Computed values

## tetragonal AuGa2 [I4/mcm, no. 140]
r²SCAN results
DOS near E_F (about ±0.2 eV): 0.329 states/eV per atom

## Hf2V [P-6m2]
PW91 results
DOS near E_F (about ±0.2 eV): 1.051 states/eV per atom
mean Fermi speed: 2.654 10⁵ m/s

## trigonal Ge3S4Se2 [P-3m1, no. 164]
LDA results
DOS near E_F (about ±0.2 eV): 0.156 states/eV per atom

## Mg2Co3Fe3C2 [P-4m2]
r²SCAN results
DOS near E_F (about ±0.2 eV): 0.613 states/eV per atom
electron spin polarization in an energy window around E_F: -50.41 %
maximum atom-resolved spin moment: 2.418 μ_B

## orthorhombic In3Pb [Cmmm, no. 65], on the lattice of In3Ga
PBEsol results
DOS near E_F (about ±0.2 eV): 0.415 states/eV per atom
mean Fermi speed: 11.46 10⁵ m/s

## tetragonal C2SiTa2Ti [I4mm, no. 107]
PBEsol results
DOS near E_F (about ±0.2 eV): 0.260 states/eV per atom
directionally averaged bare plasma frequency: 2.557 eV
ω_p (basal plane): 3.080 eV
direction-averaged ρλ: 32.84 10⁻¹⁶ Ω m²
ab-plane ρ × λ: 22.83 10⁻¹⁶ Ω m²

## trigonal SSeTe2Zr2 [P3m1, no. 156], -2% uniaxial strain along [1-100]
PBE+D3(BJ) results
remark: doubtful
DOS near E_F (about ±0.2 eV): 0.259 states/eV per atom

## HfSe2Sn2Te4, free-standing 2D crystal, on the lattice of Sn2GeTe4Se2
PBEsol results
DOS near E_F (about ±0.2 eV): 0.252 states/eV per atom

## orthorhombic Cu2MnSn [Cmcm, no. 63], -2.25% biaxial strain in the (100) plane, other dimensions held
WC results
DOS near E_F (about ±0.2 eV): 0.505 states/eV per atom
electron spin polarization in an energy window around E_F: -24.92 %
maximum atom-resolved spin moment: 3.328 μ_B
expt.: unstrained Cu2MnSn (Heusler, Fm-3m): ordered moment = 4.1 μB (for Mn)

## orthorhombic PtSn4 [Ccce, no. 68], -1.5% uniaxial strain along [001]
MS2 results
DOS near E_F (about ±0.2 eV): 0.341 states/eV per atom

## tetragonal MnO6Sr2Ti [P4/mmm, no. 123]
PBE results
remark: not the ground state; doubtful
DOS near E_F (about ±0.2 eV): 0.065 states/eV per atom
electron spin polarization in an energy window around E_F: 90.82 %

## rock-salt PSn [Fm-3m, no. 225]
PBEsol results
DOS near E_F (about ±0.2 eV): 0.316 states/eV per atom
mean Fermi speed: 14.05 10⁵ m/s